First-principles data

NiCo2O2(BO3) (P2/m, no. 10)
functional: r2SCAN meta-GGA
remark: the magnetic order is undecided
magnetic moment: 0.11 μB per atom

ordered LiTa0.5Nb0.5O2 (P-6m2, no. 187)
functional: r2SCAN meta-GGA
theoretical density: 7.68 g cm⁻³
decomposition energy ΔEd (compound minus competing phases): 0 meV per atom
E_coh: 6.21 eV/atom

Cs2GeSe3 (C2/m)
functional: r2SCAN meta-GGA
magnetic moment: 0.00 μB per atom

Mn4P2S (R-3m, no. 166)
functional: r2SCAN+rVV10
largest atomic magnetic moment: 4.22 μ_B
magnetisation μ0M: 0.00 T
magnetic energy difference ΔE = E_other − EFM (lowest-energy other order): -226.5 meV per magnetic atom

LiNi2O4 (P2/m, no. 10)
functional: r2SCAN+U
calculated minimum vertical gap between the valence and conduction bands: 0.63 eV

Hg3TeCl4 (P3)
functional: DFT (PBE)
volume: 42.7 Å3/atom

Fe2Ir (I4/mmm)
functional: r2SCAN meta-GGA
theoretical density: 12.97 g cm⁻³
E_coh: 5.65 eV/atom
DOS(EF): 0.50 per eV per atom

Sr2CmTaO6 (R3, no. 146)
functional: r2SCAN meta-GGA
remark: the magnetic order is undecided
largest atomic magnetic moment: 6.29 μ_B
magnetisation μ0M: 0.00 T
magnetic energy difference ΔE = E_other − EFM (lowest-energy other order): 0.0 meV per magnetic atom

Sr4FeScO8 (P4/mmm, no. 123)
functional: r2SCAN meta-GGA
magnetic moment: 0.29 μB per atom

RbAuSe2 (C2/c, no. 15)
functional: HSEsol
ΔEf: -0.58 eV/atom

Mg2TaPt3 (P4/mmm)
functional: r2SCAN meta-GGA
shear elastic modulus: 77.4 GPa
Young's modulus of elasticity: 200 GPa

Hf2V4H11 (R3, no. 146)
functional: r2SCAN meta-GGA
magnetic moment: 0.00 μB per atom